We ran GGA-PBE on W2CuLi2O8 in P-1 and found that its formation energy per atom is -2.0 eV/atom.
We ran SevenNet-l3i5 (machine-learned potential) on Bi2Te3-type In2Te3 (remark: doubtful: it includes the strain energy of another functional's geometry) and found that its formation energy per atom is -0.2 eV/atom. In the lab, In2Te3 (F-43m) shows a formation enthalpy of -192 kJ/mol.
We ran r²SCAN+rVV10 on SnZr2HfS8 in Cm (remark: doubtful: it includes the strain energy of another functional's geometry) and found that its formation energy per atom is -1.5 eV/atom.
When NaLiVBiO6 in R3 is calculated with GGA-PBEsol, the formation energy per atom is -1.7 eV/atom.
When Zr3Ti3V2C4N4 in P2/m is calculated with MACE-MPA-0 (machine-learned potential), the formation energy per atom is -1.2 eV/atom.
When ordered Cd0.5Zn1.5SO in Amm2 is calculated with GGA-PBEsol, the formation energy per atom is -1.0 eV/atom.
When ordered Si0.5Ge0.5O2 in P21/c is calculated with RPBE (remark: doubtful: it includes the strain energy of another functional's geometry), the formation energy per atom is -1.5 eV/atom.
We ran GGA-PBEsol on alpha-GeTe and found that its formation energy per atom is -0.1 eV/atom. Experimentally, GeTe (R3m) has a formation enthalpy of -7.8 kcal/mol (298 K).
We ran MACE-MPA-0 (machine-learned potential) on ordered AlP0.125As0.875 in Cm and found that its formation energy per atom is -0.5 eV/atom.
We ran GGA-PBEsol on ordered In0.5Ga0.5Sb in Cm (remark: doubtful: it includes the strain energy of another functional's geometry) and found that its formation energy per atom is 0.0 eV/atom.
When ordered Al2.5Ga0.5N2P in P31m is calculated with PET-OMat-S (machine-learned potential), the formation energy per atom is -0.8 eV/atom.
We ran PET-OMat-S (machine-learned potential) on Ga2TeSe in Cm (remark: doubtful: it includes the strain energy of another functional's geometry) and found that its formation energy per atom is -0.4 eV/atom.
When NbBiC2 in R3m is calculated with vdW-DF (remark: doubtful: it includes the strain energy of another functional's geometry), the formation energy per atom is 0.7 eV/atom.
When InBi2SbTe4Se2 in Cm is calculated with PBE+D3(BJ), the formation energy per atom is -0.3 eV/atom.
When ordered LiGeTa0.25Nb0.75O5 in Pm is calculated with GGA-PBEsol (remark: doubtful: it includes the strain energy of another functional's geometry), the formation energy per atom is -2.3 eV/atom.
When HfNa8O6 in R-3 is calculated with SevenNet-0 (machine-learned potential), the formation energy per atom is -1.7 eV/atom.